Calculated properties

Compound	Space group	Case	Method	Remark	Result
Mo₃Al	Pm3̄n	Cr₃Si-type crystal, [100] tensile test, cell otherwise free to relax	r²SCAN	past the first instability in r2SCAN	transverse strain ε_[010] under an applied tensile strain of 35% -4.9 %
gas-phase abstraction reaction of IrF₆ with GeH₃ to give IrF₅ and GeH₃F	-	-	ωB97X-D3(BJ)	a ground state's spin is unsure	298 K reaction entropy at 1 bar 36.6 J/(mol K); ΔZPVE from reactants to products 3.9 kJ/mol
hydroxylated monoclinic HfO2(001), with 7.6 bridging OH per nm²	-	surface Hf atom (bonded to 6 O, and to Cl of the adsorbate; 1.1 Å below the adsorbate-free surface's top heavy atom) beside intact adsorbed BCl3, coverage 0.95 per nm²	r2SCAN ΔSCF on r2SCAN+rVV10 geometries	its lab check passed, but had no case like this; its calibration, in a metal, may not carry over; less sure for a transition metal in a compound	Hf 4f7/2 BE (vs. E_vac of the adsorbate-free surface, one-point calibration to experiment) 21.83 eV
lone Mn adatom at a step of Ir(100) whose edge runs along a close-packed row	-	-	transition-state theory on RPBE with r2SCAN+rVV10's prefactor	the same calculation in r2SCAN+rVV10 missed its lab check on barriers	per-path rate constant for adatom hopping on the terrace at 25 °C 9.2 s⁻¹; per-path rate constant for adatom hopping on the terrace at 100 °C 2000 s⁻¹; per-path rate constant for adatom hopping on the terrace at 250 °C 890000 s⁻¹; per-path rate constant for adatom hopping on the terrace at 400 °C 2.6e+07 s⁻¹
Os	P6₃/mmc	tensile loading in the [101̄0] direction, uniaxial stress state	r²SCAN	-	frequency of the softest non-translational phonon mode in a small supercell under 10% tensile strain (negative values denote imaginary modes) 1.98 THz; frequency of the softest non-translational phonon mode in a small supercell under 12.5% tensile strain (negative values denote imaginary modes) 1.15 THz
formation of [WO₂(C₂H₄O₂)₂(OH)₂] and H₂O from [WO₂(C₂H₃O₂)(OH)(H₂O)₂] and C₂H₄O₂ in aqueous solution	-	ligand, in any protonation state: acetate	LC-ωPBE-D3(BJ)/SMD//B3LYP-D4 with no outer waters	not checked against measurements, and ωB97M-V/SMD's mean absolute error on binding constants is 9.3 log units	logarithm of the equilibrium constant (log_10 K) at 25 °C -1.0
Ge-I	-	Co interstitial defect (Coᵢ), at the measured lattice, charge +1, spin 1, about Td symmetry, nucleus: Ge with 4 Ge at 2.44 to 2.45 Å, 4.98 Å from the atom with the most spin, mean of 4 alike	r2SCAN on HSE06 geometries	the isotropic part lacks core polarization	isotropic ⁷³Ge hyperfine constant 1.19 MHz; anisotropic ⁷³Ge hyperfine coupling constant b (A∥ = a + 2b) 0.01 MHz
RuHF₄ + H₂ → RuH₂F₃ + HF (gas-phase protonolysis)	-	-	r2SCAN-D4//ωB97X-D3(BJ)	the same calculation in ωB97M-V missed its lab check on activation energies; a lower saddle may exist; one step's saddle wasn't found in DFT	transition-state enthalpy at 298 K relative to the separated reactants, quartet path, step 1 of 2 143.5 kJ/mol
a-InGaZnO (In:Ga:Zn = 1:4:1)	-	O atom (bonded to 1 In and 2 Ga; 2.75 Å from the defect) at an O vacancy holding one H (charge +1; as H on metal; the missing O was bonded to 3 Ga; nearest metals Ga at 1.8 Å, Ga at 2.0 Å, Ga at 2.5 Å, Ga at 3.4 Å and In at 3.6 Å)	r²SCAN	such values missed their lab check; a learned potential made the glass	¹⁷O quadrupolar coupling constant C_Q 5.57 MHz; asymmetry ηQ of the quadrupole coupling tensor 0.61
NbN	P6̄m2	one C atom captured by the Nb monovacancy, 1 N adjacent to C, host N shifted off the ideal sites, including the cost of creating the vacancy, reference states: diamond for C, pure Nb for the removed atom	RPBE on rescaled r2SCAN geometries	not checked against measurements	E_sol (no ZPE) 5.89 eV
a-InGaZnO (In:Ga:Zn = 2:1:2)	-	O atom (bonded to 2 In and 1 Ga; 3.30 Å from the defect) at an O vacancy with one H 2.3 Å away (charge -1; as H on metal; the missing O was bonded to 2 In and 1 Zn; the metals nearest to the vacant site are In at 1.6 Å, In at 1.8 Å, Zn at 2.3 Å, Zn at 2.8 Å and Zn at 3.3 Å)	HSE06 on r2SCAN geometries	such values missed their lab check; a learned potential made the glass; metals trap two of the electrons, and in HSE06 such forms are almost never as stable as charge +1	¹⁷O quadrupolar coupling constant C_Q 5.69 MHz
θ-Al₂O₃	-	substitutional Hf on the Al site (Hf_Al), charge 0, spin 1/2, on the Al site with 6 O at a mean 1.93 Å, about Cs symmetry, nucleus: Hf with 6 O at 2.04 to 2.25 Å, part of the defect and with the most spin	PBEsol on HSE06 geometries	hardly checked against measurements for such a metal; the orbital term is left out, and may be large; the isotropic part lacks core polarization	¹⁷⁷Hf isotropic hyperfine parameter a_iso 238 MHz; ¹⁷⁷Hf dipolar HFC A_dip (A∥ = A_iso + 2A_dip) -10.4 MHz
oxygen-vacancy–hydrogen complex near the interface of m-HfO₂(001) grown on a-SiO₂	-	5.9 Å from interface 1 in m-HfO₂	r²SCAN	one site in one model; not checked against measurements	E_bind of H (isolated-atom reference, positive = stable against loss of the atom), same charge +1 with and without the atom 3.87 eV; E_bind of H (isolated-atom reference, positive = stable against loss of the atom), same charge 0 with and without the atom 2.78 eV; binding energy (positive if bound) relative to a free H atom (Fermi level at mid-gap of monoclinic HfO2) 3.36 eV
HfN	Fm3̄m	W substituting for Hf at the cation-centred (111) coherent twin boundary	RPBE on r2SCAN geometries	not checked against measurements; the reference site may not be converged	E_seg at the site nearest the fault plane, negative for binding 0.193 eV; minimum segregation energy among sites near the fault, negative if attractive 0.014 eV
Be-Hf co-doped wurtzite AlN with 12.5% Be and 12.5% Hf on the cation sites	-	0 GPa, one Al₃₆Be₆Hf₆N₄₈ quasirandom supercell, lowest of the unconstrained ferroelectric switching paths found, 48 formula units	LDA	not checked against measurements	ΔEsw (switching barrier) 63.2 meV per formula unit
RuAl	Pm3̄m	Ti_Al + O_i defect complex, CsCl prototype, 108 atoms in the defect-free supercell	PBEsol on rescaled r2SCAN geometries	not checked against measurements	binding energy of the lowest-energy configuration found (positive = attractive) 0.323 eV
Mo₃Si	Pm3̄n	freestanding [110]-oriented nanowire, 0.87 nm in diameter,, 28-atom Mo₂₁Si₇ repeat unit, axial transport at 300 K	PBEsol + non-self-consistent spin-orbit coupling on rescaled r2SCAN geometries	not checked against measurements	ballistic quantum conductance at ΔEF = -0.2 eV 1.89 G₀; ballistic quantum conductance at ΔEF = -0.1 eV 2.56 G₀; ballistic quantum conductance at ΔEF = +0.1 eV 2.56 G₀; ballistic quantum conductance at ΔEF = +0.2 eV 2.30 G₀
a Si dangling bond (backed by three Si) near the interface of HfSiO4 on Si(001)	-	0.6 Å into the Si from interface 1, the upper (001) face of Si against HfSiO4, total charge 0, reaction: among the atoms of Si• + HCl, a step that breaks Cl-H and forms Si-H	HISS	one path at one site in one model; not checked against measurements	relative energy of the initial state (zero: separated neutral dangling bond and HCl gas molecule) 0.66 eV
SnF₄(001)	-	reaction Sn* + 4 F* + Hacnac(g) → Sn vacancy + SnF3(acnac)(g) + HF(g) (acnac = 4-iminopent-2-en-2-olate) at a top Sn atom (originally bonded to 6 F), A = 1.65 nm² per surface cell	RPBE//r2SCAN+rVV10	r2SCAN+rVV10 missed its lab check on which materials etch	overall energy of reaction per atom etched 1.16 eV
diamond cubic Si	Fd-3m	As on Si's site next to As on Si's site, net spin 0 μB at charge +2 and 1 μB at charge +1	r²SCAN	the pair isn't bound at some charges; such values missed their lab check	FWHM at 0 K of the luminescence from electron capture by a centre of charge +2 0.10 eV
a free-standing (101) film of 6 cation layers cut from anatase (I41/amd) TiO2	-	2×1 cell, bare, doped with 1 Ge for Ti per 39 Å² cell, dopants in the middle layers	one-shot HSE06 on r2SCAN+rVV10 orbitals and geometries	not checked against measurements; the k-mesh can miss a band edge	E_vac − E_VBM averaged over both surfaces 8.38 eV
aqueous [Sn(C3H2O4)(OH)3(H2O)]⁻	-	octahedral, singlet, ligand bound by 2 carboxyl O; ligand, in any protonation state: malonate	B3LYP-D4/C-PCM with 12 explicit outer waters	-	mean Sn–O_carboxyl distance 2.125 Å; mean Sn–OH bond distance 2.037 Å; ⟨r(Sn–OH2)⟩ 2.182 Å; H-bond count with outer waters (solute as donor) 4; nHB accepted from outer-shell waters 8
rutile GeO₂ (P42/mnm) with Ce/(Ce+Ge) = 4.17% (1.5×10²¹ cm⁻³)	-	periodic charge-neutral dopants, lattice of the undoped crystal from r2SCAN, site point group mmm, no spin-orbit coupling	LAK on r2SCAN geometries	not checked against measurements; another form is close in energy, and other methods may prefer it	VBM shift upon doping, with host-core alignment 0.011 eV; unfolded spectral weight of the valence band maximum 95 %; atom-projected weight of Ce at the valence band edge EV 0.0 %; change in CBM energy due to doping, with the host atom cores as reference 0.278 eV; band-unfolding weight of the CBM state 88 %; projection of the CBM state onto Ce 0.2 %
the reaction Rh(C2H4)2(Cp)* → Rh(C2H4)(Cp)* + C2H4* on Rh(211) precovered with 1.7 (Cp) per nm²	-	1.78 nm² cell	harmonic transition-state theory on RPBE//rev-vdW-DF2	the layer rearranges into a higher form than its reference, and a lower one may exist; an adsorbate's ring lies on the surface, and has nearly left its metal; an adsorbed state may be short-lived; the search may have missed a lower arrangement of the layer; may be too fast, as any rise to the separated fragments isn't counted; the reactant is unbound in this method, so this means little	log10 of the forward rate constant in s⁻¹ at 200 °C 12.4; log10 of the forward rate constant in s⁻¹ at 300 °C 12.4; log10 of the forward rate constant in s⁻¹ at 400 °C 12.5